{"compound": "sodium tetraiodoaluminate (NaAlI4)", "space_group": "Pnma, orthorhombic", "method": "r2SCAN+rVV10", "shear elastic modulus [GPa]": 5.3, "elastic modulus [GPa]": 13.7, "Poisson coefficient": 0.29, "crystal density [g/cm3]": 3.90, "incompressibility K [GPa]": 10.7, "A_U": 0.61}